Calculated properties

Formula	Case	Theory	Remark	min. E_seg, E(most stable segregation site) − E(most stable site in bulk W) [eV]
Ni at the [1-10]-tilt Σ3 (111) symmetric grain boundary in bcc W	segregant areal density 1.44 nm^-2	DFT (PBEsol)	the same calculation in r2SCAN missed its lab check	-1.86